Q: What does r2SCAN+rVV10 with HSE06 band edges give for P-6m2 WN(0001) on P-3m1 CaMg2Sb2(0001), fit 2 (remark: this method failed a lab check: a barrier's change between two metals on one substrate)?
A: The electron barrier height is 0.217 eV and the hole barrier height is 0.958 eV.